DFT results

Within r2SCAN, gadolinium rhodium cadmium boride (GdRh5Cd3B) (P2/m, no. 10) is found to have a site magnetic moment (max.) of 7.05 μB, a magnetisation μ0M of 0.00 T, an absolute value of the spin polarization at EF of 0.0 % and an energy advantage of parallel spin alignment over the best alternative arrangement of 0.0 meV per magnetic atom.